Calculated properties

Task: estimate the DFT-r2SCAN result for Ag4 Al1 (110) (No. 87) (film thickness 9.0 Å) (remark: doubtful).
Answer: work function 4.01 eV

Q: What does DFT-PBEsol give for As2 Cu1 U1 (100) (No. 129) (film thickness 3.9 Å)?
A: The work function is 4.80 eV.

Q: What does DFT-HSE06 give for Ir5 Ta1 W4 (110) (No. 123) (film thickness 3.9 Å)?
A: The work function is 4.55 eV.

Task: estimate the DFT-r2SCAN result for ordered IrIn0.5Ga0.5 (110) (No. 123) (film thickness 6.3 Å).
Answer: work function 4.73 eV

Q: What does optPBE-vdW give for Au1 Ni3 Zn2 (110) (No. 123) (film thickness 4.0 Å)?
A: The work function is 4.87 eV.

Task: estimate the DFT-PBEsol result for Al1 Hf2 Ni4 Zn1 (10-10) (No. 164) (film thickness 3.5 Å).
Answer: work function 3.86 eV

Q: What does DFT-HSE06 give for a (110) film of Ca5PdAu4 (about 8 Å thick)?
A: The work function is 2.85 eV.

Q: What does DFT-HSE06 give for the (001) surface of Ni3Al (Pmmn) (8.6 Å film)?
A: The work function is 4.80 eV.

Q: What does DFT-r2SCAN give for the (11-20) surface of NiSnBi (R-3m) (8.5 Å film)?
A: The work function is 4.42 eV.

Q: What does DFT-r2SCAN give for Co1 Pd1 Sn2 (10-10) (No. 164) (film thickness 3.4 Å) (remark: doubtful)?
A: The work function is 4.34 eV.

Q: What does HISS give for C1 La3 Sb1 (10-10) (No. 194) (film thickness 18.1 Å)?
A: The work function is 3.04 eV.

Task: estimate the DFT-PBEsol result for Ag2 Au5 (001) (No. 15) (film thickness 3.7 Å).
Answer: work function 4.82 eV

Q: What does optPBE-vdW give for Fe5 Ir4 (110) (No. 139) (film thickness 11.0 Å)?
A: The work function is 5.06 eV.

Task: estimate the r2SCAN+SOC result for Nb3 Pd1 (010) (No. 65) (film thickness 4.4 Å).
Answer: work function 4.30 eV

Q: What does DFT-HSE06 give for Ga2 Rh3 V1 (110) (No. 123) (film thickness 4.0 Å)?
A: The work function is 4.53 eV.

Q: What does DFT-HSE06 give for Fe1 Pd1 Pt4 (101) (No. 123) (film thickness 10.6 Å) (remark: doubtful)?
A: The work function is 4.98 eV.

Task: estimate the DFT-HSE06 result for Cu1 Pt1 Sc1 (100) (No. 107) (film thickness 6.7 Å).
Answer: work function 3.63 eV

Q: What does r2SCAN+D3(BJ) give for an atomically thin sheet of Mo1 S2 Se2 Ta1 (No. 10) (layer count 2)?
A: The work function is 5.63 eV.

Q: What does N12 give for Al3 Hf2 Ir1 (10-10) (No. 194) (film thickness 13.5 Å)?
A: The work function is 3.58 eV.

Q: What does DFT-HSE06 give for Ba1 La1 Te2 (11-20) (No. 166) (film thickness 9.3 Å)?
A: The work function is 2.53 eV.

Q: What does DFT-r2SCAN give for a (10-10) slab of As1 Hf6 Sb2 (≈13-Å-thick layer with the outermost Hf substituted by Nb, indices in the ordered crystal's lattice basis)?
A: The work function is 4.08 eV.

Task: estimate the DFT-r2SCAN result for the (11-20) surface of InTeS2 (R-3m) (5.7 Å film).
Answer: work function 4.44 eV

Q: What does DFT-r2SCAN give for a (10-10) slab of Au5 Ta1 (approximately 13 Å in thickness, {11-20}-oriented with respect to the parent hexagonal axes)?
A: The work function is 5.20 eV.

Task: estimate the DFT-HSE06 result for In6 Pt1 Sr2 (10-10) (No. 164) (film thickness 22.8 Å).
Answer: work function 3.12 eV

Q: What does DFT-HSE06 give for Ni2 Se1 Y2 (10-11) (No. 166) (film thickness 13.4 Å)?
A: The work function is 2.69 eV.

Task: estimate the HSE12s result for Ca1 Ga2 Pt2 Sc1 (11-20) (No. 164) (film thickness 6.6 Å).
Answer: work function 3.65 eV

Q: What does DFT-PBEsol give for Ca3 Pd1 Zn8 (100) (No. 12) (film thickness 13.1 Å)?
A: The work function is 3.35 eV.

Q: What does DFT-HSE06 give for Mo1 W6 (001) (No. 69) (film thickness 15.6 Å) (remark: doubtful)?
A: The work function is 4.95 eV.

Q: What does DFT-PBEsol give for Mo1 O6 Rb1 Te1 (11-20) (No. 149) (film thickness 5.3 Å) (remark: doubtful: the cell's symmetry or starting geometry may have kept it from a lower structure)?
A: The work function is 5.31 eV.

Task: estimate the BLYP result for In1 Pt2 Sc1 (110) (No. 225) (film thickness 4.6 Å) (remark: doubtful).
Answer: work function 3.40 eV

Q: What does BEEF-vdW give for Ge1 Hf1 Ti1 (10-10) (No. 189) (film thickness 12.1 Å)?
A: The work function is 4.00 eV.

Task: estimate the DFT-PBEsol result for the (100) surface of BaMg3Ga2 (C2/m) (7.7 Å film).
Answer: work function 3.27 eV